* amorphous gallium zinc oxide with an atomic Ga:Zn ratio of 1:5, Zn atom (bonded to 4 O; 3.44 Å from the defect) at an O vacancy (charge +2; the missing O was bonded to 1 Ga and 3 Zn; nearest metals Zn at 2.3 Å, Zn at 2.4 Å, Zn at 2.5 Å, Ga at 3.1 Å and Zn at 3.4 Å): HSE06 on r²SCAN geometries (remark: such values missed their lab check; a learned potential made the glass; includes a lasting rearrangement of the glass) nuclear quadrupole coupling constant C_Q of ⁶⁷Zn -22.9 MHz
* amorphous indium zinc oxide with an atomic In:Zn ratio of 1:5, Zn atom (bonded to 4 O; 3.18 Å from the defect) at interstitial H (charge +1; as a hydroxyl; nearest metals Zn at 2.3 Å, Zn at 2.4 Å, Zn at 2.6 Å, Zn at 2.7 Å and Zn at 2.8 Å): HSE06 on r²SCAN geometries (remark: such values missed their lab check; a learned potential made the glass; includes a lasting rearrangement of the glass; the sign means little, as η is near 1) nuclear quadrupole coupling constant C_Q of ⁶⁷Zn -15.6 MHz